Calculated properties

transition-state theory on RPBE with PBEsol's prefactor predicts that a single Nb adatom at a B step (with a triangular microfacet) of Ru(0001) (remark: the same calculation in r2SCAN+rVV10 missed its lab check on barriers) has a rate per path of hopping along the step's foot (25 °C) of 7100 s⁻¹, a rate per path of hopping along the step's foot (100 °C) of 360000 s⁻¹, a rate per path of hopping along the step's foot (250 °C) of 3.2e+07 s⁻¹ and a rate per path of hopping along the step's foot (400 °C) of 3.8e+08 s⁻¹.